Calculated properties

4H-SiC (P63mc), interstitial Ni, 4H polytype, neutral
functional: PBEsol
remark: from a small supercell, whose images affect the defect strongly
nickel–carbon distance for the 3 closest carbon neighbors: 1.97 Å
radial force constant k$_{r}$ between Ni and each of its 3 nearest C neighbours: 9.5 eV/Å²
interatomic distance r(Ni–C) to the 4th closest C atom: 1.99 Å
Ni–C stretching force constant for the 4th nearest C atom: 8.9 eV/Å²
nickel–silicon distance for the 6 closest silicon neighbors: 2.26 Å
radial force constant k$_{r}$ between Ni and each of its 6 nearest Si neighbours: 4.8 eV/Å²